Computed values

According to PET-OMAD-S (machine-learned potential), Sr4GeTeI2 (P2/m) has a cell volume per atom of 37.1 Å³ per atom.
At the HSE06 level, monoclinic BrC2N2Rb (C2/m, #12) (fixed KC2N2Br cell) (remark: doubtful: the cell isn't fully relaxed) shows a theoretical E_gap of 6.94 eV.
At the MACE-MPA-0 (machine-learned potential) level, monoclinic Be3Cd2STe4 (Cm, #8) shows a vt (polycrystal) of 2.070 km/s and a Debye temperature from elastic constants of 233.4 K.
At the PBEsol level, hexagonal AuNi3Sn2 (P6/mmm, #191) shows a bulk modulus B of 137 GPa.
At the SevenNet-0 (machine-learned potential) level, Re2FeSn3 (Cmmm) shows a bulk modulus B of 122 GPa.
According to PBEsol, NaSrGaF6 (P312) has a static dielectric constant of 7.5.
At the PBEsol level, tetragonal Ge2LaMgPt (I-4m2, #119) shows a formation energy of -0.85 eV atom⁻¹.
According to r²SCAN, rhombohedral AuO2Sr (R-3m, #166) has a density of states N(E) averaged over approximately EF ± 0.4 eV of 1.140 states/eV per atom and a maximum zone-centre phonon frequency ω_max of the modelled cell of 680.8 cm^-1.